formula & system & method & remark & Ga 1s BE shift (initial state only) vs. mean Ga BE of the defect-free film [eV] & initial-state Ga 1s core-level binding energy shift relative to the same atom in the defect-free structure [eV] \\
\hline
InGaZnO$_4$ in the amorphous state & Ga atom (bonded to 4 O; 3.88 Å from the defect) at an O vacancy with one H 3.5 Å away (charge -1; as H on metal; the missing O was bonded to 3 In and 1 Zn; the metals nearest to the vacant site are Zn at 1.5 Å, Zn at 1.7 Å, Zn at 1.8 Å, Zn at 2.4 Å and Zn at 3.2 Å) & r2SCAN & not checked against measurements; a learned potential made the glass; metals trap two of the electrons, and in HSE06 such forms are almost never as stable as charge +1; includes a lasting rearrangement of the glass; without the cell's charged background, about 0.2 eV higher per unit of positive charge; with the core hole its sign may differ & 0.03 & 0.05 \\
Ga$_2$O$_3$ in the amorphous state & Ga atom (bonded to 4 O; 2.03 Å from the defect) at an O vacancy (charge +2; the missing O was bonded to 3 Ga; nearest metals Ga at 1.6 Å, Ga at 2.0 Å, Ga at 2.1 Å, Ga at 3.6 Å and Ga at 3.6 Å) & r2SCAN & not checked against measurements; a learned potential made the glass; includes a lasting rearrangement of the glass; without the cell's charged background, about 0.2 eV higher per unit of positive charge; with the core hole its sign may differ & 0.20 & 0.28 \\
amorphous In-Ga oxide (In:Ga = 1:5) & Ga atom (bonded to 4 O; 1.89 Å from the defect) at an O vacancy (charge +2; the missing O was bonded to 3 Ga; nearest metals Ga at 1.8 Å, Ga at 1.9 Å, Ga at 3.3 Å, Ga at 3.5 Å and Ga at 3.6 Å) & r2SCAN & not checked against measurements; a learned potential made the glass; includes a lasting rearrangement of the glass; without the cell's charged background, about 0.2 eV higher per unit of positive charge; with the core hole its sign may differ & 0.72 & 0.36 \\
amorphous 1:3:6 indium-gallium-zinc oxide & Ga atom (bonded to 4 O; 3.92 Å from the defect) at an O vacancy holding two H (charge 0; as two H on metals; the missing O was bonded to 2 Ga and 1 Zn; nearest metals Ga at 1.8 Å, Ga at 1.9 Å, Zn at 2.5 Å, Ga at 2.6 Å and Zn at 3.2 Å) & r2SCAN & not checked against measurements; a learned potential made the glass; with the core hole its sign may differ & 0.58 & -0.08 \\
amorphous In-Ga-Zn oxide (In:Ga:Zn = 1:2:1) & Ga atom (bonded to 4 O; 2.88 Å from the defect) at interstitial H (charge -1; as a hydroxyl; nearest metals Ga at 2.2 Å, Zn at 2.4 Å, Zn at 2.5 Å, Ga at 2.5 Å and Zn at 2.6 Å) & r2SCAN & not checked against measurements; a learned potential made the glass; metals trap two of the electrons, and in HSE06 such forms are almost never as stable as charge +1; includes a lasting rearrangement of the glass; without the cell's charged background, about 0.2 eV higher per unit of positive charge; with the core hole its sign may differ & 0.10 & 0.06 \\
amorphous 3:2:1 indium-gallium-zinc oxide & Ga atom (bonded to 4 O; to 6 O without the defect; 2.57 Å from the defect) at an O vacancy holding one H (charge +1; as H on metal; the missing O was bonded to 1 In, 2 Ga and 1 Zn; nearest metals Ga at 1.9 Å, In at 2.4 Å, Zn at 2.5 Å, Ga at 2.6 Å and Ga at 3.5 Å) & r2SCAN & not checked against measurements; a learned potential made the glass; without the cell's charged background, about 0.2 eV higher per unit of positive charge; with the core hole its sign may differ & 0.56 & 0.34 \\
amorphous 4:1:1 indium-gallium-zinc oxide & Ga atom (bonded to 4 O; 2.46 Å from the defect) at interstitial H (charge -1; as a hydroxyl; nearest metals In at 2.4 Å, Ga at 2.5 Å, In at 2.5 Å, In at 2.6 Å and Zn at 2.7 Å) & r2SCAN & not checked against measurements; a learned potential made the glass; it may ionize in a larger cell; metals trap two of the electrons, and in HSE06 such forms are almost never as stable as charge +1; includes a lasting rearrangement of the glass; without the cell's charged background, about 0.2 eV higher per unit of positive charge; with the core hole its sign may differ & -0.10 & 0.11 \\
amorphous Ga-Zn-O with Ga:Zn = 5:1 & Ga atom (neighbours O at 1.83, 1.85 and 1.86 Å; H at 1.56 Å; nearest metal Ga at 2.87 Å; 1.56 Å from the defect) at an O vacancy holding one H (charge +1; as H on metal; the missing O was bonded to 2 Ga and 1 Zn; nearest metals Ga at 1.6 Å, Zn at 2.3 Å, Ga at 2.8 Å, Ga at 2.8 Å and Ga at 3.2 Å) & r2SCAN & not checked against measurements; a learned potential made the glass; without the cell's charged background, about 0.2 eV higher per unit of positive charge; with the core hole its sign may differ & -0.09 & 0.28 \\
amorphous 3:1:1 indium-gallium-zinc oxide & Ga atom (with a share of the trapped electrons; neighbours O at 1.89, 1.91 and 1.93 Å; nearest metal Zn at 2.43 Å; 4.11 Å from the defect) at interstitial H (charge -1; as a hydroxyl; nearest metals In at 2.6 Å, Zn at 2.8 Å, In at 2.8 Å, In at 2.9 Å and In at 3.0 Å) & r2SCAN & not checked against measurements; a learned potential made the glass; it may ionize in a larger cell; metals trap two of the electrons, and in HSE06 such forms are almost never as stable as charge +1; includes a lasting rearrangement of the glass; without the cell's charged background, about 0.2 eV higher per unit of positive charge; with the core hole its sign may differ & -0.22 & -0.08 \\
amorphous Ga-Zn-O with Ga:Zn = 2:1 & Ga atom (bonded to 4 O; to 5 O without the defect; 2.15 Å from the defect) at interstitial H (charge -1; as a hydroxyl; nearest metals Ga at 2.2 Å, Ga at 2.2 Å, Zn at 2.4 Å, Ga at 2.9 Å and Ga at 3.1 Å) & r2SCAN & not checked against measurements; a learned potential made the glass; metals trap two of the electrons; without the cell's charged background, about 0.2 eV higher per unit of positive charge; with the core hole its sign may differ & 0.25 & 0.18 \\
amorphous In-Ga oxide (In:Ga = 1:2) & Ga atom (bonded to 4 O; 3.22 Å from the defect) at an O vacancy (charge +2; the missing O was bonded to 3 Ga; nearest metals Ga at 2.2 Å, Ga at 2.6 Å, Ga at 2.6 Å, Ga at 3.1 Å and Ga at 3.2 Å) & r2SCAN & not checked against measurements; a learned potential made the glass; includes a lasting rearrangement of the glass; without the cell's charged background, about 0.2 eV higher per unit of positive charge; with the core hole its sign may differ & 0.41 & 0.32 \\
amorphous 1:1:2 indium-gallium-zinc oxide & Ga atom (with a share of the trapped electrons; neighbours O at 1.88, 1.89 and 1.90 Å; nearest metal In at 2.67 Å; 1.61 Å from the defect) at an O vacancy (charge 0; the missing O was bonded to 1 In, 1 Ga and 2 Zn; nearest metals Ga at 1.6 Å, In at 1.6 Å, Zn at 2.7 Å, Zn at 2.9 Å and Ga at 3.1 Å) & r2SCAN & not checked against measurements; a learned potential made the glass; with the core hole its sign may differ & 0.12 & 0.11 \\